DFT results

[DFT-r2SCAN] monoclinic Ba1 Bi3 I1 O4 Se1 (C2/m, No. 12), (201) facet: surface energy per unit area = 0.33 J m-2
[DFT-r2SCAN] tetragonal Al1 Fe2 Ge2 (P4̄c2, No. 116), (112) facet (remark: perhaps lowered by a distortion): surface energy per unit area = 1.10 J m-2